TiTaC2(10-14) slab [R-3m], top layer TiTaC2, then TiTaC2; DFT-r2SCAN; electron work function: 3.75 eV
ThCoSn(11-21) slab [P-62m], top layer CoSn, then Th; DFT-r2SCAN; electron work function: 3.96 eV